{"compound": "Hg2STe", "space_group": "P3m1", "method": "Stillinger-Weber (force field)", "K0 [GPa]": 51}
{"compound": "SnGe3S2Se2", "space_group": "Imm2", "method": "LAK", "remark": "doubtful: it includes the strain energy of another functional's geometry", "E_form [eV atom⁻¹]": -0.14}
{"compound": "IrPt2NiSi2", "space_group": "#166", "method": "r2SCAN", "theoretical electronic band gap [eV]": 0.00}
{"compound": "Hf3NbN4", "space_group": "#166", "system": "-3% biaxial strain in the (0001) plane", "method": "rSCAN", "theoretical electronic band gap [eV]": 0.00}
{"compound": "ZrTi3Te4P2", "system": "two-dimensional crystal, +1.5% biaxial strain in its plane", "method": "PBEsol", "near-Fermi-level density of states (DOS, window half-width ≈ 0.2 eV) [states/eV per atom]": 0.411, "E(ε) − E(0) [meV per atom]": 4.244, "mean normal membrane stress (tension positive) [N/m]": 2.152}
{"compound": "In2GaN3", "space_group": "#119", "method": "LDA", "remark": "doubtful: it includes the strain energy of another functional's geometry", "E_form [eV atom⁻¹]": -0.49}
{"compound": "cubic BaZrO3", "space_group": "#221", "lab value": "smallest direct gap = 5.3 eV (cubic perovskite, Γ-Γ)", "method": "GW (G₀W₀@PBEsol)", "theoretical direct band gap [eV]": 4.940}
{"compound": "Sr2PbSnO6", "space_group": "#123", "method": "SevenNet-l3i5 (machine-learned potential)", "K0 [GPa]": 119}